DFT results

SrLaPd4In2 (P-6m2) | r2SCAN | maximum phonon energy 22 meV
Sc2MgIr4In (P4/mmm) | r2SCAN | maximum phonon energy 43 meV
B2 TiOs | r2SCAN | maximum phonon energy 51 meV
cubic ZnS, electrons as charge carriers | PBEsol on HSE06 bands | maximum phonon energy 42 meV
Pt2Ge (I4/mmm) | PBEsol + SOC | maximum phonon energy 33 meV
HfZnGaAl (Pmmm) | PBEsol + SOC | maximum phonon energy 40 meV
Ti3AuC (Pm-3m) | r2SCAN | maximum phonon energy 86 meV
TiNiIrZn (I-4m2) | r2SCAN | maximum phonon energy 39 meV
TiTa3C4 (Pm-3m) | PBEsol + SOC | maximum phonon energy 90 meV
ScNi (Pm-3m) | r2SCAN | maximum phonon energy 36 meV
LaZn2Al2 (I4/mmm) | r2SCAN | maximum phonon energy 35 meV
LaIrAs (I41md) | r2SCAN | maximum phonon energy 30 meV
Sc2MgRh3 (P4/mmm) | r2SCAN | maximum phonon energy 43 meV
In4Sb3Se (I-42m) | PBEsol + SOC | maximum phonon energy 21 meV
ordered CdTe0.25Se0.75 (P-43m), electrons as charge carriers | PBEsol on HSE06 bands | maximum phonon energy 24 meV
La3Ru (Pnma) | r2SCAN | maximum phonon energy 18 meV
HfSiO4 (I41/amd), electrons | PBEsol on HSE06 bands | maximum phonon energy 138 meV
Ca2CoAl4Ge2 (I4/mmm) | r2SCAN | maximum phonon energy 48 meV
Zr6RuTe2 (P-62m) | PBEsol + SOC | maximum phonon energy 29 meV
Hf2PdSb3 (P-4m2) | PBEsol + SOC | maximum phonon energy 24 meV
YRhAl (Pnma) | r2SCAN | maximum phonon energy 37 meV
D0a Cu3Al | r2SCAN | maximum phonon energy 39 meV
BaZnSn (P63/mmc) | r2SCAN | maximum phonon energy 22 meV
pyrite-type MgO2, holes in the valence band | PBEsol on HSE06 bands (remark: The power factor isn't converged with the carriers' mesh of wavevectors; At their thermal speed the carriers would travel less than 0.5 nm between collisions, so transport in bands, which the calculation assumes, doesn't hold) | maximum phonon energy 109 meV